{"formula": "Cu", "sg": "Fm-3m", "case": "adsorbed atomic P on the (111) surface, unreconstructed, with the B step (close-packed, with a triangular microfacet), on the vicinal (332) surface with terraces 11.7 Å wide, one P per 7.6 Å of step, with P at the step, in an fcc hollow, bonded to 1 Cu of the terrace and 2 Cu of the step's edge", "xc": "PBEsol", "remark": "not checked against measurements; on a coarse k-mesh; may be a saddle", "relative energy ΔE with respect to the preferred site at the step [eV]": 0.81}
{"formula": "iridium (Ir)", "sg": "Fm-3m, No. 225", "case": "adsorbed atomic Cl on the (111) surface, unreconstructed (332) vicinal face with 12.5 Å terraces, close-packed B ledges (triangular microfacets) decorated with one chlorine atom per 8.1 Å, each attached to 1 Ir of the ledge's top edge", "xc": "PBEsol", "remark": "not checked against measurements; on a coarse k-mesh; may be a saddle", "relative energy ΔE with respect to the preferred site at the step [eV]": 0.41}